First-principles data

At the HSE06 on r2SCAN geometries level, a Ga atom (bonded to 4 O; 2.67 Å from the defect) at an O vacancy (charge +2; the missing O was bonded to 1 Ga and 2 Zn; nearest metals Zn at 2.2 Å, Zn at 2.4 Å, Ga at 2.5 Å, Ga at 2.7 Å and Ga at 2.7 Å) in InGaZnO4 (amorphous, quench rate = 270 K/ps) (remark: such values missed their lab check; a learned potential made the glass; includes a lasting rearrangement of the glass) shows a C_Q(⁷¹Ga) of -24.2 MHz.